monoclinic Rb5LaBi4Te10 (C2/m, No. 12) by r2SCAN+rVV10 -> net magnetic moment 0.00 μB per atom